Simulation summary

We ran ωB97X-D3(BJ) on gaseous Pt(MeCp)Me2(NH2) (name: amidodimethyl(methylcyclopentadienyl)platinum) and found that its shortest center-to-ligand Pt-C distance is 2.049 Å, its max. central atom-ligand distance d(Pt-C) is 2.366 Å, its r(Pt-N) is 2.012 Å, its C–Pt–C angle is 85 °, its C-Pt-MeCp angle is 129 degrees and its C–Pt–N valence angle is 89 °.